{"compound": "Ga2PSb", "space_group": "P3m1", "system": "(11-20) surface, 8.3 Å film", "method": "PBEsol", "remark": "doubtful: it includes the strain energy of another functional's geometry", "surface energy [J/m²]": 0.49}
{"compound": "trigonal TiSiC2", "space_group": "#156", "system": "(11-20) face, t_film = 8.0 Å", "method": "PBE", "surface energy [J/m²]": 1.92}
{"compound": "LiH", "space_group": "Fm-3m", "system": "(110) surface, 11.4 Å film", "method": "r2SCAN", "surface energy [J/m²]": 0.79}
{"compound": "hexagonal MoN", "space_group": "#194", "system": "(11-20) face, t_film = 7.0 Å", "method": "r2SCAN", "surface energy [J/m²]": 2.58}
{"compound": "orthorhombic Ga2AlN3", "space_group": "#44", "system": "(010) face, t_film = 4.8 Å", "method": "r2SCAN", "remark": "doubtful: it includes the strain energy of another functional's geometry", "surface energy [J/m²]": 2.22}
{"compound": "Al", "system": "(110) face, t_film = 5.7 Å", "method": "EAM (force field)", "surface energy [J/m²]": 1.04, "experiment": "Al (Fm-3m): mean surface energy 1.08 J/m² (solid at melting point)"}
{"compound": "orthorhombic LaTh3Zn2", "space_group": "#42", "system": "(110) face, t_film = 9.7 Å", "method": "r2SCAN", "surface energy [J/m²]": 1.12}
{"compound": "tetragonal MnNiAl2", "space_group": "#123", "system": "(110) face, t_film = 7.9 Å", "method": "r2SCAN", "surface energy [J/m²]": 1.74}